Computed values

- CdZn6Te7 (R3m): HISS+SOC calculated largest energy gap near the Fermi level 1.880 eV, calculated highest occupied to lowest unoccupied eigenvalue gap 1.880 eV